Task: estimate the WC result for W_Ti in LN-type ZnTiO3 (1/8 substitution).
Answer: net spin magnetization integrated over the cell 2 Bohr magnetons and largest on-site spin moment 0.545 Bohr magnetons